Computed values

When the vacancy–O complex (V(C)–O(C)) in beta-carborundum (3C polytype, charge +1, spin 1/2, about Cs symmetry, nucleus: C with 4 Si at 1.87 to 2.02 Å, 3.42 Å from the atom with the most spin, mean of 2 alike) is calculated with r2SCAN on HSE06 geometries (remark: in a test radical the isotropic part was over 25% off the all-electron value), the isotropic ¹³C hyperfine coupling a is 44.2 MHz and the axial ¹³C hyperfine coupling b (A∥ = a + 2b) is 4.90 MHz.